Rhodium at the zirconium position (Rh_{Zr}) in dizirconium silicide (I4/mcm) (1 in 16) was studied in hybrid DFT (HSE06), where its electronic density of states near the Fermi level (within about 0.4 eV) equals 0.446 states/eV per atom.